First-principles data

formula & case & theory & remark & distance from Cl to the nearest host atom [Å] & coordination number of Cl \\
\hline
an extra Cl atom in amorphous Ru50Ta50 & mean over cells, at the highest saddle of the easiest endless path & DFT (r2SCAN) & a learned potential made the glass & 2.29 & 6 \\